YAlO3 [I4/mcm] by DFT (r2SCAN) => density 5.42 g/cm^3, ΔE vs. competing phases 45 meV atom⁻¹, cohesive energy 6.84 eV per atom; vs experiment: YAlO3 (orthorhombic perovskite, Pnma): density 5.35 g/cm³
Cs2CuInCl6 [P-3m1] by r2SCAN+rVV10 => density 3.97 g/cm^3, ΔE vs. competing phases 28 meV atom⁻¹, cohesive energy 3.32 eV per atom